Relaxed structures from a DFT study of Cr at the coincidence interface of Ru(0001) with β-Si3N4(0001)

They can include metastable forms and reference structures, such as a clean host or a free molecule. Learned potentials proposed many of the starting structures, and made any amorphous part.

A slab (CrN96Ru149Si72, net moment 0.3 μB), relaxed in r2SCAN with the first 67 atoms held:
318
Lattice="13.5215 0 0 -6.7608 11.71 0 0 0 35.77" pbc="T T F"
N 11.282 1.07 15.294
N 2.063 1.39 15.295
N 6.953 1.432 15.294
N 4.525 4.998 15.295
N 0.169 5.326 15.295
N 8.827 5.316 15.28
N -2.257 8.893 15.28
N 2.044 9.211 15.294
N 6.948 9.215 15.28
Si 5.221 1.648 15.429
Si -1.186 2.462 15.429
Si 9.543 3.704 15.356
Si -1.563 5.524 15.421
Si 5.563 6.399 15.421
Si 2.723 7.604 15.429
Si 5.194 9.401 15.356
Si -1.219 10.318 15.356
Si -4.003 11.5 15.421
N 4.496 0.027 15.486
N -2.228 3.9 15.486
N 4.488 7.787 15.486
N 9.013 0.001 16.692
Si 10.805 0.17 16.692
Si 7.971 1.469 16.692
N 8.974 2.833 16.679
N 2.252 3.904 16.69
Si 8.375 6.158 16.708
N -4.508 7.808 16.66
Si -2.761 8.08 16.708
Si 7.904 9.185 16.708
Si 1.502 10.075 16.692
N -0.181 10.261 16.679
N 4.724 10.329 16.679
Si 1.597 2.174 16.758
N -0.166 2.264 16.848
N 4.882 2.631 16.848
Si 4.079 4.202 16.758
Si 1.082 5.337 16.758
N 2.041 6.818 16.848
N -2.109 6.414 16.856
N 6.606 6.427 16.856
N -4.501 10.583 16.856
Ru -3.128 5.488 18.645
Ru 6.313 7.772 18.645
Ru -3.189 10.163 18.645
Ru 2.24 0.791 18.666
Ru -0.457 0.888 18.69
Ru 6.22 3.066 18.69
Ru 9.002 3.11 18.708
Ru 4.955 5.45 18.666
Ru 7.588 5.405 18.734
Ru -0.438 5.472 18.666
Ru -1.716 7.775 18.734
Ru 0.995 7.76 18.69
Ru -0.434 10.147 18.708
Ru -5.877 10.243 18.734
Ru 4.95 10.166 18.708
Ru 4.944 0.763 18.763
Ru 3.578 3.05 18.85
Ru -1.814 3.144 18.763
Ru 0.849 3.183 18.85
Ru 2.329 5.48 18.85
Ru -4.508 7.808 18.815
Ru 3.627 7.806 18.763
Ru 7.614 0.785 18.866
Ru 10.392 0.82 18.866
Ru 2.272 10.108 18.866
N 4.504 0.002 6.499
N -2.253 3.906 6.499
N 4.506 7.806 6.499
N 11.256 1.064 6.7
N 2.05 1.435 6.706
N 6.972 1.413 6.699
N 4.492 4.963 6.706
N 0.216 5.315 6.706
N 8.81 5.338 6.694
N -2.267 8.867 6.694
N 2.051 9.238 6.7
N 6.976 9.219 6.694
Si 2.809 0.046 6.944
Si 5.39 1.45 6.945
Si 12.079 2.416 6.945
Si 9.57 3.949 6.933
Si -1.367 5.352 6.944
Si 5.316 6.316 6.944
Si 2.81 7.849 6.945
Si 5.393 9.256 6.933
Si -1.444 10.22 6.933
Si 10.762 0.187 8.049
Si 7.978 1.423 8.049
Si 8.298 6.202 8.045
Si -2.76 7.992 8.045
Si 7.98 9.23 8.045
Si 1.539 10.104 8.049
N 9.013 0.001 8.077
Si 1.538 2.299 8.057
N 9.059 2.851 8.139
N 2.253 3.905 8.085
Si 4.001 4.089 8.057
Si 1.219 5.327 8.057
N -4.508 7.808 8.07
N 4.697 10.246 8.139
N -0.239 10.326 8.139
N 4.696 2.439 8.154
N -0.238 2.521 8.154
N -2.063 6.343 8.15
N 6.522 6.423 8.151
N 2.3 6.753 8.154
N -4.462 10.658 8.15
N 4.506 0.001 9.552
N 11.294 1.003 9.568
N 1.979 1.429 9.576
N 7.005 1.476 9.568
Si 5.248 1.623 9.623
Si -1.221 2.452 9.623
Si 9.491 3.737 9.606
N -2.255 3.905 9.552
N 4.533 4.905 9.576
N 8.739 5.333 9.562
N 0.246 5.38 9.576
Si -1.512 5.527 9.621
Si 5.539 6.354 9.621
Si 2.731 7.639 9.623
N 4.506 7.807 9.552
N -2.227 8.808 9.562
N 1.98 9.235 9.568
N 7.007 9.283 9.562
Si 5.249 9.43 9.606
Si -1.222 10.257 9.606
Si -4.03 11.544 9.62
N 9.013 0.001 11.018
Si 10.769 0.186 11.005
Si 7.976 1.429 11.005
Si 1.534 2.293 11.014
N -0.229 2.47 11.049
N 4.736 2.473 11.049
N 9.012 2.868 11.026
N 2.252 3.905 11.024
Si 4.007 4.088 11.013
Si 1.216 5.333 11.013
Si 8.294 6.198 10.998
N -2.024 6.376 11.046
N 6.531 6.372 11.046
N 2.251 6.771 11.049
N -4.508 7.808 11.004
Si -2.754 7.99 10.998
Si 7.979 9.236 10.998
Si 1.534 10.099 11.005
N -0.229 10.277 11.026
N 4.736 10.279 11.026
N -4.51 10.675 11.046
N 11.289 1.031 12.45
N 6.984 1.457 12.45
N 8.771 5.327 12.44
N -2.239 8.839 12.44
N 2.007 9.226 12.449
N 6.986 9.258 12.44
N 4.503 0.003 12.497
N 2.009 1.422 12.458
Si 5.223 1.619 12.5
Si -1.212 2.475 12.5
Si 9.512 3.72 12.467
N -2.252 3.907 12.496
N 4.525 4.935 12.458
N 0.224 5.357 12.458
Si -1.535 5.52 12.496
Si 5.545 6.377 12.496
Si 2.747 7.62 12.5
N 4.506 7.804 12.496
Si 5.224 9.419 12.467
Si -1.218 10.284 12.467
Si -4.014 11.527 12.497
N 9.013 0.001 13.916
Si 10.776 0.182 13.882
Si 7.976 1.437 13.882
Si 1.538 2.287 13.895
N -0.219 2.465 13.943
N 4.735 2.485 13.943
N 9.019 2.868 13.893
N 2.252 3.905 13.922
Si 4.011 4.094 13.895
Si 1.209 5.333 13.895
Si 8.296 6.196 13.872
N -2.031 6.381 13.939
N 6.539 6.376 13.939
N 2.241 6.765 13.943
N -4.508 7.808 13.895
Si -2.753 7.993 13.872
Si 7.976 9.235 13.872
Si 1.528 10.094 13.882
N -0.233 10.283 13.893
N 4.732 10.273 13.893
N -4.511 10.667 13.939
Ru 0.913 1.538 20.809
Ru 3.591 1.502 20.829
Ru 6.285 1.566 20.814
Ru 11.735 1.574 20.818
Ru -0.495 3.941 20.833
Ru 4.967 3.925 20.808
Ru 7.649 3.887 20.795
Ru 10.339 3.92 20.768
Ru 0.873 6.242 20.806
Ru 9.008 6.202 20.79
Ru 3.661 6.261 20.828
Ru -3.118 8.603 20.791
Ru -0.434 8.584 20.794
Ru 2.259 8.562 20.817
Ru 4.985 8.6 20.768
Ru 7.626 8.61 20.79
Ru -1.807 10.896 20.767
Ru 6.304 10.947 20.794
Ru 8.99 1.58 20.887
Ru 2.252 3.902 20.854
Ru -1.829 6.235 20.871
Ru 6.312 6.271 20.871
Ru -4.491 10.912 20.874
Ru 0.894 10.898 20.887
Ru 3.634 10.937 20.892
Ru 2.246 0.774 22.943
Ru 0.882 3.118 22.947
Ru 3.618 3.111 22.948
Ru -0.457 5.472 22.944
Ru 2.256 5.484 22.947
Ru 4.963 5.466 22.943
Ru 7.664 5.462 22.938
Ru 10.348 5.461 22.945
Ru -1.802 7.812 22.94
Ru 6.311 7.825 22.947
Ru -3.144 10.14 22.946
Ru 7.655 10.151 22.938
Ru 4.963 0.765 22.964
Ru 7.644 0.777 22.957
Ru 10.37 0.797 22.956
Ru 13.066 0.783 22.968
Ru 6.306 3.119 22.952
Ru 9.012 3.145 22.953
Ru 11.701 3.128 22.962
Ru 0.906 7.809 22.953
Ru 3.616 7.819 22.964
Ru 9.013 7.807 22.958
Ru -0.471 10.139 22.954
Ru 2.264 10.14 22.957
Ru 4.977 10.142 22.952
Ru 0.892 1.554 25.115
Ru 3.6 1.56 25.109
Ru 6.306 1.563 25.114
Ru 9.012 1.561 25.114
Ru 11.732 1.554 25.12
Ru -0.451 3.9 25.107
Ru 2.252 3.9 25.088
Ru 4.952 3.903 25.11
Ru 7.66 3.903 25.106
Ru 10.361 3.904 25.112
Ru -1.809 6.244 25.114
Ru 0.9 6.24 25.11
Ru 3.606 6.24 25.108
Ru 6.31 6.248 25.113
Ru 9.01 6.242 25.102
Ru -3.156 8.584 25.101
Ru -0.453 8.584 25.106
Ru 2.251 8.579 25.113
Ru 4.962 8.589 25.113
Ru 7.66 8.588 25.103
Ru -4.511 10.926 25.113
Ru -1.806 10.923 25.112
Ru 0.9 10.926 25.114
Ru 3.608 10.93 25.112
Ru 6.311 10.94 25.115
Ru 2.242 0.773 27.232
Ru 4.955 0.777 27.25
Ru 7.661 0.779 27.24
Ru 10.374 0.772 27.237
Ru -1.795 3.116 27.247
Ru 0.889 3.114 27.237
Ru 3.604 3.119 27.24
Ru 6.307 3.123 27.247
Ru 9.01 3.122 27.241
Ru -0.453 5.46 27.232
Ru 2.253 5.462 27.241
Ru 4.957 5.461 27.235
Ru 7.66 5.463 27.238
Ru 10.362 5.464 27.242
Ru -1.807 7.805 27.236
Ru 0.898 7.802 27.245
Ru 6.311 7.805 27.241
Ru -3.159 10.143 27.238
Ru -0.452 10.143 27.238
Ru 2.253 10.146 27.237
Ru -5.86 10.155 27.236
Ru 4.958 10.159 27.237
Cr -0.45 0.781 27.282
Ru 3.606 7.803 27.251
Ru 9.012 7.804 27.253
Ru 0.874 1.546 29.26
Ru 11.743 1.542 29.26
Ru 3.608 1.552 29.281
Ru 6.309 1.559 29.286
Ru 9.008 1.554 29.282
Ru -0.454 3.904 29.281
Ru 2.25 3.906 29.274
Ru 4.951 3.898 29.287
Ru 7.662 3.901 29.287
Ru 10.365 3.908 29.281
Ru -1.804 6.244 29.29
Ru 0.903 6.243 29.285
Ru 3.604 6.243 29.286
Ru 6.307 6.242 29.293
Ru 9.012 6.242 29.287
Ru -3.155 8.584 29.288
Ru -0.454 8.584 29.284
Ru 2.248 8.582 29.285
Ru 4.953 8.585 29.281
Ru 7.666 8.584 29.283
Ru -4.506 10.924 29.288
Ru -1.804 10.923 29.285
Ru 0.899 10.926 29.285
Ru 3.599 10.925 29.283
Ru 6.31 10.953 29.259

A slab (CrN96Ru149Si72, net moment 1.6 μB), relaxed in r2SCAN with the first 67 atoms held:
318
Lattice="13.5215 0 0 -6.7608 11.71 0 0 0 35.77" pbc="T T F"
N 11.282 1.07 15.294
N 2.063 1.39 15.295
N 6.953 1.432 15.294
N 4.525 4.998 15.295
N 0.169 5.326 15.295
N 8.827 5.316 15.28
N -2.257 8.893 15.28
N 2.044 9.211 15.294
N 6.948 9.215 15.28
Si 5.221 1.648 15.429
Si -1.186 2.462 15.429
Si 9.543 3.704 15.356
Si -1.563 5.524 15.421
Si 5.563 6.399 15.421
Si 2.723 7.604 15.429
Si 5.194 9.401 15.356
Si -1.219 10.318 15.356
Si -4.003 11.5 15.421
N 4.496 0.027 15.486
N -2.228 3.9 15.486
N 4.488 7.787 15.486
N 9.013 0.001 16.692
Si 10.805 0.17 16.692
Si 7.971 1.469 16.692
N 8.974 2.833 16.679
N 2.252 3.904 16.69
Si 8.375 6.158 16.708
N -4.508 7.808 16.66
Si -2.761 8.08 16.708
Si 7.904 9.185 16.708
Si 1.502 10.075 16.692
N -0.181 10.261 16.679
N 4.724 10.329 16.679
Si 1.597 2.174 16.758
N -0.166 2.264 16.848
N 4.882 2.631 16.848
Si 4.079 4.202 16.758
Si 1.082 5.337 16.758
N 2.041 6.818 16.848
N -2.109 6.414 16.856
N 6.606 6.427 16.856
N -4.501 10.583 16.856
Ru -3.128 5.488 18.645
Ru 6.313 7.772 18.645
Ru -3.189 10.163 18.645
Ru 2.24 0.791 18.666
Ru -0.457 0.888 18.69
Ru 6.22 3.066 18.69
Ru 9.002 3.11 18.708
Ru 4.955 5.45 18.666
Ru 7.588 5.405 18.734
Ru -0.438 5.472 18.666
Ru -1.716 7.775 18.734
Ru 0.995 7.76 18.69
Ru -0.434 10.147 18.708
Ru -5.877 10.243 18.734
Ru 4.95 10.166 18.708
Ru 4.944 0.763 18.763
Ru 3.578 3.05 18.85
Ru -1.814 3.144 18.763
Ru 0.849 3.183 18.85
Ru 2.329 5.48 18.85
Ru -4.508 7.808 18.815
Ru 3.627 7.806 18.763
Ru 7.614 0.785 18.866
Ru 10.392 0.82 18.866
Ru 2.272 10.108 18.866
N 4.504 0.002 6.5
N -2.254 3.906 6.5
N 4.506 7.806 6.5
N 11.256 1.064 6.699
N 2.049 1.436 6.706
N 6.971 1.413 6.699
N 4.491 4.963 6.706
N 0.215 5.314 6.705
N 8.809 5.338 6.694
N -2.268 8.867 6.694
N 2.05 9.237 6.699
N 6.975 9.219 6.694
Si 2.808 0.046 6.944
Si 5.389 1.449 6.945
Si 12.079 2.415 6.945
Si 9.569 3.949 6.933
Si -1.368 5.352 6.944
Si 5.315 6.315 6.944
Si 2.81 7.849 6.945
Si 5.392 9.256 6.933
Si -1.445 10.22 6.933
Si 10.762 0.187 8.049
Si 7.977 1.423 8.049
Si 8.298 6.202 8.045
Si -2.76 7.992 8.045
Si 7.979 9.23 8.045
Si 1.538 10.103 8.049
N 9.013 0.001 8.076
Si 1.537 2.298 8.057
N 9.059 2.851 8.14
N 2.252 3.905 8.085
Si 4 4.089 8.057
Si 1.218 5.326 8.057
N -4.509 7.808 8.07
N 4.697 10.246 8.14
N -0.239 10.326 8.14
N 4.696 2.439 8.154
N -0.239 2.521 8.154
N -2.064 6.343 8.151
N 6.521 6.423 8.151
N 2.299 6.753 8.154
N -4.463 10.658 8.151
N 4.505 0.001 9.553
N 11.293 1.004 9.568
N 1.978 1.429 9.576
N 7.005 1.475 9.568
Si 5.247 1.623 9.623
Si -1.221 2.451 9.623
Si 9.49 3.737 9.606
N -2.255 3.905 9.553
N 4.533 4.905 9.575
N 8.739 5.333 9.562
N 0.245 5.379 9.575
Si -1.512 5.526 9.621
Si 5.539 6.354 9.621
Si 2.73 7.639 9.623
N 4.506 7.807 9.553
N -2.228 8.808 9.562
N 1.98 9.235 9.568
N 7.006 9.283 9.562
Si 5.249 9.43 9.606
Si -1.222 10.257 9.606
Si -4.031 11.544 9.621
N 9.013 0.001 11.019
Si 10.768 0.186 11.005
Si 7.975 1.429 11.005
Si 1.533 2.293 11.013
N -0.229 2.469 11.049
N 4.736 2.473 11.049
N 9.011 2.868 11.026
N 2.252 3.905 11.024
Si 4.007 4.088 11.013
Si 1.216 5.333 11.013
Si 8.293 6.198 10.998
N -2.024 6.376 11.046
N 6.531 6.372 11.046
N 2.25 6.771 11.049
N -4.509 7.808 11.004
Si -2.755 7.99 10.998
Si 7.978 9.236 10.998
Si 1.534 10.099 11.005
N -0.23 10.276 11.027
N 4.736 10.279 11.027
N -4.511 10.676 11.046
N 11.289 1.031 12.45
N 6.983 1.457 12.45
N 8.771 5.327 12.44
N -2.239 8.839 12.44
N 2.007 9.226 12.45
N 6.986 9.258 12.44
N 4.503 0.003 12.497
N 2.009 1.422 12.458
Si 5.223 1.619 12.5
Si -1.212 2.475 12.5
Si 9.512 3.72 12.467
N -2.252 3.906 12.497
N 4.524 4.935 12.458
N 0.224 5.356 12.458
Si -1.535 5.52 12.497
Si 5.545 6.377 12.496
Si 2.746 7.62 12.5
N 4.506 7.804 12.497
Si 5.223 9.419 12.467
Si -1.218 10.284 12.467
Si -4.014 11.527 12.496
N 9.013 0.001 13.916
Si 10.776 0.182 13.882
Si 7.975 1.437 13.882
Si 1.538 2.287 13.895
N -0.219 2.464 13.943
N 4.736 2.485 13.943
N 9.019 2.868 13.893
N 2.252 3.905 13.923
Si 4.011 4.094 13.895
Si 1.209 5.333 13.895
Si 8.296 6.196 13.872
N -2.031 6.381 13.94
N 6.539 6.376 13.939
N 2.241 6.765 13.943
N -4.508 7.808 13.895
Si -2.754 7.993 13.873
Si 7.975 9.235 13.872
Si 1.528 10.094 13.882
N -0.233 10.283 13.894
N 4.732 10.273 13.894
N -4.512 10.667 13.939
Ru 0.914 1.539 20.807
Ru 3.59 1.502 20.829
Ru 6.286 1.566 20.815
Ru 11.733 1.577 20.816
Ru -0.496 3.943 20.828
Ru 4.968 3.926 20.807
Ru 7.649 3.887 20.794
Ru 10.339 3.919 20.768
Ru 0.873 6.242 20.806
Ru 9.007 6.204 20.799
Ru 3.661 6.262 20.828
Ru -3.117 8.604 20.79
Ru -0.435 8.584 20.797
Ru 2.259 8.563 20.817
Ru 4.985 8.6 20.771
Ru 7.627 8.611 20.79
Ru -1.806 10.896 20.767
Ru 6.303 10.946 20.794
Ru 8.99 1.582 20.889
Ru 2.252 3.902 20.854
Ru -1.829 6.236 20.871
Ru 6.313 6.272 20.871
Ru -4.489 10.912 20.87
Ru 0.894 10.898 20.887
Ru 3.633 10.937 20.889
Ru 2.248 0.774 22.944
Ru 0.882 3.119 22.948
Ru 3.618 3.112 22.948
Ru -0.455 5.472 22.943
Ru 2.256 5.484 22.946
Ru 4.962 5.466 22.943
Ru 7.665 5.462 22.939
Ru 10.346 5.461 22.945
Ru -1.802 7.813 22.947
Ru -3.144 10.142 22.946
Ru 7.655 10.152 22.94
Ru 4.961 0.765 22.964
Ru 7.645 0.777 22.959
Ru 10.368 0.797 22.959
Ru 13.065 0.785 22.953
Ru 6.306 3.118 22.953
Ru 9.012 3.146 22.963
Ru 11.701 3.128 22.963
Ru -4.509 7.807 22.959
Ru 0.905 7.81 22.954
Ru 3.616 7.82 22.965
Ru 6.311 7.825 22.953
Ru -0.471 10.139 22.955
Ru 2.265 10.141 22.959
Ru 4.976 10.141 22.955
Ru 0.902 1.562 25.108
Ru 3.602 1.56 25.107
Ru 6.306 1.563 25.113
Ru 9.011 1.563 25.119
Ru 11.721 1.561 25.114
Ru -0.452 3.905 25.109
Ru 2.252 3.904 25.085
Ru 4.955 3.905 25.11
Ru 7.659 3.904 25.102
Ru 10.361 3.905 25.107
Ru -1.807 6.247 25.11
Ru 0.899 6.241 25.111
Ru 3.605 6.241 25.109
Ru 6.31 6.249 25.109
Ru 9.01 6.245 25.114
Ru -3.153 8.585 25.096
Ru -0.455 8.583 25.111
Ru 2.25 8.582 25.115
Ru 4.962 8.588 25.117
Ru 7.658 8.588 25.096
Ru -4.507 10.923 25.116
Ru -1.806 10.923 25.111
Ru 0.902 10.925 25.116
Ru 3.603 10.928 25.116
Ru 6.311 10.929 25.108
Ru 2.252 0.781 27.231
Ru 4.957 0.776 27.248
Ru 7.66 0.778 27.241
Ru 10.365 0.777 27.241
Ru 13.07 0.778 27.246
Ru 0.901 3.12 27.236
Ru 3.603 3.119 27.235
Ru 6.305 3.12 27.247
Ru 9.011 3.127 27.246
Ru 11.718 3.121 27.25
Ru -0.451 5.46 27.235
Ru 2.252 5.464 27.238
Ru 4.954 5.461 27.235
Ru 7.67 5.468 27.235
Ru 10.353 5.469 27.237
Ru -1.811 7.803 27.246
Ru 0.898 7.801 27.249
Ru 6.315 7.804 27.249
Ru 9.012 7.793 27.25
Ru -3.157 10.146 27.241
Ru -0.452 10.145 27.242
Ru 2.252 10.146 27.246
Ru 4.958 10.148 27.242
Ru 7.661 10.146 27.239
Ru 3.606 7.803 27.252
Ru 0.901 1.563 29.286
Ru 3.603 1.558 29.285
Ru 6.314 1.569 29.288
Ru 9.012 1.559 29.293
Ru 11.713 1.566 29.288
Ru -0.45 3.897 29.283
Ru 2.253 3.9 29.277
Ru 4.95 3.895 29.283
Ru 7.645 3.879 29.287
Ru 10.38 3.881 29.288
Ru -1.776 6.238 29.292
Ru 0.892 6.241 29.288
Ru 3.615 6.243 29.289
Ru 6.279 6.237 29.292
Ru -3.147 8.61 29.289
Ru -0.454 8.585 29.292
Ru 2.25 8.585 29.289
Ru 4.959 8.586 29.293
Ru 7.652 8.61 29.288
Ru -4.51 10.932 29.288
Ru -1.811 10.916 29.288
Ru 0.903 10.925 29.289
Ru 3.6 10.926 29.29
Ru 6.315 10.917 29.288
Cr 9.011 6.245 29.38

A slab (CrN96Ru150Si72, net moment 2 μB), relaxed in r2SCAN with the first 67 atoms held:
319
Lattice="13.5215 0 0 -6.7608 11.71 0 0 0 35.77" pbc="T T F"
N 11.282 1.07 15.294
N 2.063 1.39 15.295
N 6.953 1.432 15.294
N 4.525 4.998 15.295
N 0.169 5.326 15.295
N 8.827 5.316 15.28
N -2.257 8.893 15.28
N 2.044 9.211 15.294
N 6.948 9.215 15.28
Si 5.221 1.648 15.429
Si -1.186 2.462 15.429
Si 9.543 3.704 15.356
Si -1.563 5.524 15.421
Si 5.563 6.399 15.421
Si 2.723 7.604 15.429
Si 5.194 9.401 15.356
Si -1.219 10.318 15.356
Si -4.003 11.5 15.421
N 4.496 0.027 15.486
N -2.228 3.9 15.486
N 4.488 7.787 15.486
N 9.013 0.001 16.692
Si 10.805 0.17 16.692
Si 7.971 1.469 16.692
N 8.974 2.833 16.679
N 2.252 3.904 16.69
Si 8.375 6.158 16.708
N -4.508 7.808 16.66
Si -2.761 8.08 16.708
Si 7.904 9.185 16.708
Si 1.502 10.075 16.692
N -0.181 10.261 16.679
N 4.724 10.329 16.679
Si 1.597 2.174 16.758
N -0.166 2.264 16.848
N 4.882 2.631 16.848
Si 4.079 4.202 16.758
Si 1.082 5.337 16.758
N 2.041 6.818 16.848
N -2.109 6.414 16.856
N 6.606 6.427 16.856
N -4.501 10.583 16.856
Ru -3.128 5.488 18.645
Ru 6.313 7.772 18.645
Ru -3.189 10.163 18.645
Ru 2.24 0.791 18.666
Ru -0.457 0.888 18.69
Ru 6.22 3.066 18.69
Ru 9.002 3.11 18.708
Ru 4.955 5.45 18.666
Ru 7.588 5.405 18.734
Ru -0.438 5.472 18.666
Ru -1.716 7.775 18.734
Ru 0.995 7.76 18.69
Ru -0.434 10.147 18.708
Ru -5.877 10.243 18.734
Ru 4.95 10.166 18.708
Ru 4.944 0.763 18.763
Ru 3.578 3.05 18.85
Ru -1.814 3.144 18.763
Ru 0.849 3.183 18.85
Ru 2.329 5.48 18.85
Ru -4.508 7.808 18.815
Ru 3.627 7.806 18.763
Ru 7.614 0.785 18.866
Ru 10.392 0.82 18.866
Ru 2.272 10.108 18.866
Cr -6.346 11.468 6.139
N 4.478 0.018 6.507
N 11.252 3.895 6.508
N 4.547 7.829 6.52
N 11.483 0.971 6.711
N 6.954 1.44 6.705
N 4.509 4.968 6.714
N 0.2 5.29 6.692
N 8.789 5.343 6.682
N -2.258 8.885 6.691
N 2.073 9.229 6.701
Si 5.253 9.509 6.696
Si -4.067 11.47 6.703
N 1.665 1.164 6.784
N 6.954 9.604 6.773
Si 9.551 3.959 6.935
Si -1.38 5.355 6.944
Si 2.856 7.849 6.944
Si -1.449 10.251 6.929
Si 5.371 1.425 6.964
Si 12.09 2.442 6.993
Si 5.302 6.342 6.962
N 9.029 0.025 8.041
Si 7.97 1.428 8.042
N 2.246 3.86 8.027
Si 4.003 4.082 8.05
Si 1.219 5.312 8.036
Si 8.286 6.205 8.041
N 8.995 7.811 8.032
Si -2.766 8.012 8.034
Si 1.555 10.109 8.035
Si 10.786 0.176 8.068
Si 1.493 2.267 8.096
N 9.081 2.844 8.133
N -2.074 6.35 8.143
N 2.302 6.74 8.139
Si 8.001 9.257 8.101
N -0.228 10.339 8.13
N 4.656 2.421 8.154
N -0.255 2.587 8.211
N 6.524 6.458 8.151
N 4.659 10.253 8.174
N -4.397 10.607 8.216
N 4.53 0 9.571
N 11.289 1.026 9.576
N 1.984 1.417 9.579
N 7.006 1.489 9.564
Si 5.244 1.619 9.625
Si 9.488 3.744 9.609
N -2.265 3.924 9.568
N 4.531 4.901 9.569
N 8.73 5.335 9.554
N 0.249 5.38 9.562
Si -1.51 5.54 9.617
Si 5.531 6.362 9.62
Si 2.721 7.634 9.614
N 4.49 7.798 9.559
N -2.219 8.805 9.557
N 1.975 9.236 9.561
N 6.992 9.265 9.568
Si 5.23 9.421 9.579
Si -1.209 10.257 9.601
Si -4.001 11.529 9.61
Si -1.236 2.477 9.661
N 9.013 0.002 11.009
Si 10.771 0.18 11.006
Si 7.976 1.431 11.001
Si 1.538 2.289 11.017
N 9.01 2.871 11.025
N 2.252 3.904 11.009
Si 4.009 4.087 11.01
Si 1.215 5.334 11.007
Si 8.289 6.202 10.995
N -2.02 6.381 11.045
N 6.527 6.371 11.044
N 2.242 6.772 11.046
N -4.508 7.811 10.993
Si -2.752 7.995 10.994
Si 7.977 9.244 11.001
Si 1.536 10.096 11
N -0.224 10.272 11.027
N 4.737 10.276 11.022
N -0.226 2.475 11.067
N 4.735 2.474 11.05
N -4.507 10.679 11.053
N 6.984 1.457 12.448
N 8.771 5.33 12.436
N -2.239 8.84 12.439
N 2.009 9.226 12.448
N 6.986 9.258 12.442
N 4.505 0.004 12.503
N 11.288 1.03 12.452
N 2.013 1.423 12.461
Si 5.223 1.618 12.501
Si -1.213 2.474 12.513
Si 9.511 3.722 12.467
N -2.252 3.906 12.5
N 4.522 4.936 12.456
N 0.224 5.355 12.454
Si -1.535 5.521 12.495
Si 5.543 6.378 12.496
Si 2.747 7.62 12.497
N 4.505 7.804 12.498
Si 5.223 9.421 12.461
Si -1.216 10.285 12.465
Si -4.013 11.524 12.498
N 9.013 0.001 13.915
Si 10.776 0.179 13.882
Si 7.975 1.437 13.88
Si 1.539 2.288 13.896
N -0.217 2.464 13.949
N 4.736 2.486 13.943
N 9.018 2.869 13.893
N 2.252 3.906 13.92
Si 4.011 4.095 13.893
Si 1.209 5.334 13.892
Si 8.296 6.197 13.871
N -2.03 6.381 13.939
N 6.538 6.375 13.939
N 2.24 6.766 13.942
N -4.508 7.808 13.893
Si -2.753 7.994 13.87
Si 7.975 9.236 13.872
Si 1.528 10.093 13.88
N -0.232 10.282 13.894
N 4.732 10.272 13.894
N -4.511 10.667 13.943
Ru 0.914 1.539 20.807
Ru 3.59 1.502 20.829
Ru 6.286 1.566 20.815
Ru 11.733 1.576 20.816
Ru -0.495 3.942 20.829
Ru 4.968 3.925 20.808
Ru 7.649 3.887 20.795
Ru 10.34 3.92 20.769
Ru 0.873 6.242 20.806
Ru 9.008 6.203 20.791
Ru 3.66 6.261 20.828
Ru -3.118 8.603 20.791
Ru -0.434 8.584 20.795
Ru 2.259 8.563 20.817
Ru 4.985 8.6 20.769
Ru 7.627 8.61 20.791
Ru -1.807 10.896 20.767
Ru 6.304 10.945 20.794
Ru 8.99 1.581 20.888
Ru 2.252 3.902 20.854
Ru -1.828 6.235 20.871
Ru 6.312 6.271 20.871
Ru -4.489 10.912 20.87
Ru 0.894 10.898 20.888
Ru 3.634 10.937 20.889
Ru 2.248 0.774 22.945
Ru 0.883 3.118 22.949
Ru 3.617 3.111 22.948
Ru -0.456 5.472 22.944
Ru 2.256 5.483 22.948
Ru 4.963 5.466 22.944
Ru 7.664 5.462 22.939
Ru 10.348 5.46 22.947
Ru -1.802 7.812 22.94
Ru 6.311 7.825 22.947
Ru -3.144 10.141 22.947
Ru 7.656 10.15 22.94
Ru 4.962 0.765 22.965
Ru 7.645 0.777 22.958
Ru 10.369 0.797 22.958
Ru 13.065 0.785 22.954
Ru 6.306 3.119 22.953
Ru 9.012 3.145 22.954
Ru 11.701 3.129 22.964
Ru -4.509 7.808 22.959
Ru 0.906 7.809 22.953
Ru 3.616 7.819 22.965
Ru -0.471 10.139 22.954
Ru 2.265 10.141 22.958
Ru 4.976 10.141 22.955
Ru 0.903 1.562 25.111
Ru 3.601 1.56 25.109
Ru 6.306 1.564 25.115
Ru 9.011 1.562 25.114
Ru 11.721 1.561 25.116
Ru -0.451 3.905 25.109
Ru 2.252 3.902 25.088
Ru 4.954 3.904 25.111
Ru 7.658 3.905 25.107
Ru 10.361 3.906 25.112
Ru -1.807 6.245 25.115
Ru 0.899 6.241 25.111
Ru 3.606 6.241 25.11
Ru 6.31 6.247 25.114
Ru 9.01 6.244 25.103
Ru -3.155 8.585 25.102
Ru -0.453 8.584 25.107
Ru 2.25 8.581 25.114
Ru 4.96 8.588 25.113
Ru 7.661 8.588 25.102
Ru -4.507 10.925 25.116
Ru -1.806 10.923 25.113
Ru 0.901 10.926 25.115
Ru 3.604 10.929 25.116
Ru 6.311 10.929 25.109
Ru -0.45 0.779 27.248
Ru 2.252 0.779 27.237
Ru 4.955 0.777 27.25
Ru 7.661 0.778 27.24
Ru 10.364 0.778 27.241
Ru 0.9 3.121 27.241
Ru 3.604 3.119 27.241
Ru 6.307 3.122 27.248
Ru 9.011 3.122 27.241
Ru -0.453 5.462 27.237
Ru 2.252 5.463 27.24
Ru 4.956 5.463 27.236
Ru 7.662 5.464 27.239
Ru 10.362 5.465 27.242
Ru -1.807 7.805 27.24
Ru 0.898 7.802 27.249
Ru 6.311 7.806 27.242
Ru -3.158 10.143 27.242
Ru -0.452 10.144 27.241
Ru 2.252 10.146 27.242
Ru 4.958 10.148 27.241
Ru 7.661 10.144 27.24
Ru 11.716 3.122 27.251
Ru 3.606 7.804 27.251
Ru 9.012 7.804 27.253
Ru 0.899 1.563 29.289
Ru 3.604 1.557 29.288
Ru 6.309 1.561 29.288
Ru 9.012 1.559 29.288
Ru 11.718 1.558 29.288
Ru -0.453 3.9 29.288
Ru 2.253 3.901 29.281
Ru 4.953 3.899 29.288
Ru 7.662 3.901 29.287
Ru 10.363 3.903 29.288
Ru -1.804 6.243 29.293
Ru 0.903 6.242 29.288
Ru 3.604 6.243 29.288
Ru 6.307 6.242 29.293
Ru 9.012 6.243 29.29
Ru -3.157 8.585 29.29
Ru -0.454 8.585 29.288
Ru 2.25 8.582 29.288
Ru 4.959 8.586 29.288
Ru 7.66 8.584 29.29
Ru -4.51 10.929 29.294
Ru -1.806 10.924 29.288
Ru 0.901 10.927 29.288
Ru 3.603 10.928 29.289
Ru 6.31 10.925 29.287
